Calculated properties

the Cr3Si-type Nb3Si (211) surface was studied in DFT-r2SCAN, where its work function Φ equals 3.8 eV.
the monoclinic Ir7Cr3 (111) surface [No. 12] was studied in DFT-r2SCAN, where its work function Φ equals 4.4 eV.
The (10-10) surface of Mg3FeAl9Si5 [P-62m] (no spin) was studied in DFT-r2SCAN, where its work function Φ equals 3.9 eV.
the hexagonal ZnAgZr (11-20) surface [No. 194] was studied in DFT-r2SCAN, where its work function Φ equals 4.5 eV.